Simulation summary

| Crystal | System | Method | Remark | Log10 of the uptake rate on NH-covered TiN over that on SiO2 (150 °C) | Log10 of the uptake rate on NH-covered TiN over that on SiO2 (250 °C) |
|---|---|---|---|---|---|
| TiN(111), with a full layer of NH in the places of the next N versus amorphous SiO2 with 4.1 OH per nm² | initial uptake of HfCl4 after the inhibitor (dimethylamino)trimethylsilane (100 Pa; a full layer wherever it stays), at 10 Pa precursor | transition-state theory on rev-vdW-DF2//r2SCAN+rVV10 (no better than guessing on published processes) | this method missed its lab check on sticking probabilities; first steps on ideal surfaces, not a film's selectivity; one patch of a glass that a learned potential made; the slab has a lower form; this approach missed its lab check on selectivity; uptake on SiO2 may be too high | 16.5 | 14.3 |